Computed values

Q: What does DFT-PBEsol give for CoPt2Ni (space group Cmmm, no. 65) (-1% biaxial strain parallel to (010))?
A: The longest distance from Pt to its first shell of neighbours is 2.646 Å and the strain normal to the (010) plane is 1.154 %.

Task: estimate the DFT-r2SCAN result for MnP-type platinum silicide (-0.75% biaxial strain parallel to (010)).
Answer: longest distance from Pt to its first shell of neighbours 2.925 Å and strain normal to the (010) plane 0.888 %

Q: What does DFT-PBEsol give for IrPtGeSi (space group P21/m) (-4.5% uniaxial strain along [010])?
A: The longest distance from Pt to its first shell of neighbours is 2.830 Å and the mean transverse strain is 1.502 %.

Task: estimate the DFT-PBE result for Pt4GeSi3 (space group Pm) (+1.6% uniaxial strain along [010]).
Answer: longest distance from Pt to its first shell of neighbours 3.038 Å and mean transverse strain -0.598 %

Q: What does DFT-PBE give for Pt3Cd3Sn2 (space group Pmm2, no. 25)?
A: The longest distance from Pt to its first shell of neighbours is 3.147 Å.

Task: estimate the DFT (LDA) result for MnFePtNi (space group Pmmm) (+1.2% biaxial strain in the (001) plane).
Answer: longest distance from Pt to its first shell of neighbours 2.569 Å and strain normal to the (001) plane -1.165 %

Task: estimate the DFT-PBE result for FePtNi6 (space group Pmm2) (-1% biaxial strain in the (001) plane).
Answer: longest distance from Pt to its first shell of neighbours 2.576 Å and strain normal to the (001) plane 0.967 %

Q: What does DFT-r2SCAN give for PtNiGeSi (space group P21/m, no. 11) ([010] axis strained uniaxially by +1.5%)?
A: The longest distance from Pt to its first shell of neighbours is 2.921 Å and the mean transverse strain is -0.514 %.

Task: estimate the DFT-PBEsol result for FePd2Pt (space group Pmmm, no. 47) ([010] axis strained uniaxially by -0.8%).
Answer: longest distance from Pt to its first shell of neighbours 2.736 Å and mean transverse strain 0.322 %

Q: What does DFT-PBE give for Pt2TaSi (space group Pmc21, no. 26) ([001] axis strained uniaxially by +1.5%)?
A: The longest distance from Pt to its first shell of neighbours is 2.988 Å and the mean transverse strain is -0.309 %.

Q: What does DFT-PBE give for Pt2Ni2GeSi3 (space group Pm, no. 6) (-1% biaxial strain parallel to (100))?
A: The longest distance from Pt to its first shell of neighbours is 2.935 Å and the strain normal to the (100) plane is 0.930 %.

Task: estimate the DFT-PBEsol result for PtVGeSi (space group Pm, no. 6) (+1.5% biaxial strain parallel to (001)).
Answer: longest distance from Pt to its first shell of neighbours 3.310 Å and strain normal to the (001) plane -1.384 %

Task: estimate the DFT-PBEsol result for RuCoIrPtSi8 (space group Pmm2, no. 25) (-1.2% biaxial strain parallel to (001)).
Answer: longest distance from Pt to its first shell of neighbours 2.529 Å

Task: estimate the DFT (LDA) result for Pt3PdGeSi3 (space group Pm, no. 6) ([100] axis strained uniaxially by -2%).
Answer: longest distance from Pt to its first shell of neighbours 2.957 Å and mean transverse strain 0.712 %

Task: estimate the DFT-PBEsol result for Ru2PtNiGe4 (space group Pm, no. 6) ([100] axis strained uniaxially by +2%).
Answer: longest distance from Pt to its first shell of neighbours 3.169 Å and mean transverse strain -0.866 %

Task: estimate the DFT-PBE result for Mn6PtNi5 (space group P2/m, no. 10) (-1.2% biaxial strain parallel to (010)).
Answer: longest distance from Pt to its first shell of neighbours 3.011 Å and strain normal to the (010) plane 1.935 %

Task: estimate the DFT-PBEsol result for Mn2FePtZn4 (space group Pmmm) (-1% uniaxial strain along [100]).
Answer: longest distance from Pt to its first shell of neighbours 2.677 Å and mean transverse strain 0.322 %

Q: What does DFT-r2SCAN give for HfPtSi2 (space group Pmc21) (-1.2% biaxial strain in the (010) plane)?
A: The longest distance from Pt to its first shell of neighbours is 2.611 Å and the strain normal to the (010) plane is 1.081 %.

Task: estimate the DFT-PBE result for CoPtGeSi (space group P21, no. 4) ([100] axis strained uniaxially by -2.4%).
Answer: longest distance from Pt to its first shell of neighbours 2.971 Å and mean transverse strain 1.071 %

Q: What does DFT-PBE give for Pt2SiGe (space group Pmc21) (-0.5% biaxial strain in the (001) plane)?
A: The longest distance from Pt to its first shell of neighbours is 3.005 Å and the strain normal to the (001) plane is 0.543 %.

Q: What does DFT-r2SCAN give for Zr3TiPt4Si4 (space group Pm, no. 6) (-1% biaxial strain parallel to (001))?
A: The longest distance from Pt to its first shell of neighbours is 3.055 Å and the strain normal to the (001) plane is 0.736 %.

Task: estimate the DFT (LDA) result for IrPtCu9Al (space group Imm2, no. 44) (-1.5% biaxial strain parallel to (001)).
Answer: longest distance from Pt to its first shell of neighbours 2.599 Å and strain normal to the (001) plane 2.335 %

Task: estimate the rev-vdW-DF2 result for Sn3PtSe8 (space group C2/m, no. 12) (+1% biaxial strain parallel to (001)).
Answer: longest distance from Pt to its first shell of neighbours 2.542 Å and strain normal to the (001) plane -0.467 %

Q: What does DFT-PBEsol give for Pt2Pd2GeSi3 (space group Pm) (+1% biaxial strain in the (001) plane)?
A: The longest distance from Pt to its first shell of neighbours is 3.010 Å and the strain normal to the (001) plane is -1.010 %.